First-principles data

Compound & Case & Method & Al-N bond distance (bond that forms during the reaction) [Å] & Mayer bond order of the Al–N bond formed in the reaction \\
\hline
an intermediate of the gas-phase ligand exchange Sc(N(CH3)2)3 + AlCl3 → Sc(N(CH3)2)2Cl + Al(N(CH3)2)Cl2 & singlet, with both the old and the new bonds & ωB97X-D3(BJ) & 1.88 & 0.76 \\